{"compound": "Ni₄Rh₃", "system": "(001)-oriented film, ~12 Å thick ({100} of the parent cubic lattice)", "method": "r²SCAN", "net moment [μB/atom]": 0.9}
{"compound": "Co", "system": "(0001)-oriented film, with a thickness of about 10 Å", "method": "HISS", "net moment [μB/atom]": 1.8}
{"compound": "InAuCo(112̄0) slab", "space_group": "P3m1", "system": "4.4 Å thick film", "method": "HSE06", "net moment [μB/atom]": 0.6}
{"compound": "CrAgTe₂(112̄0) slab", "space_group": "R3̄m", "system": "3.9 Å thick film", "method": "r2SCAN+rVV10", "net moment [μB/atom]": 0.8}
{"compound": "MnMgGe", "space_group": "P4/nmm", "method": "optB86b-vdW", "net moment [μB/atom]": 0.6}
{"compound": "GaNi₂Hf₂", "system": "(101)-oriented film, thickness t ≈ 12 Å (ordered-cell indices), Fe substitution at the outermost Ni sites", "method": "HSEsol", "net moment [μB/atom]": 0.1}
{"compound": "Ni₂SrBa₃O₈", "space_group": "Amm2", "method": "r²SCAN", "net moment [μB/atom]": 0.1}
{"compound": "ordered LaP₀.₈As₀.₂", "system": "(001)-oriented film, approximately 11 Å thick, {110} in cubic notation, with cerium replacing the outermost lanthanum", "method": "vdW-DF-cx+U", "net moment [μB/atom]": 0.1}